At the HISS level, a (001)-oriented Ni3Si4 surface (C2/m) (4.5 Å thick film) shows a work function of 4.53 eV.